Task: estimate the RPBE ΔSCF on r²SCAN+rVV10 geometries result for a surface Mo atom (bonded to H and 10 Mo, and to C of the adsorbate; level with the adsorbate-free surface's top heavy atom; one of 3 alike) beside intact adsorbed Mo(C6H6)2 on Mo(110) (clean surface) (coverage 0.89 per nm²) (remark: its lab check passed, but had no case like this; partly dissociated, with a bond stretched by over 18%; at best metastable, as a reacted form is lower).
Answer: Mo 3d5/2 core-level binding energy (CLBE, Fermi-level reference, aligned to one measured peak) 227.69 eV and XPS chemical shift of Mo 3d5/2 from the substrate component -0.20 eV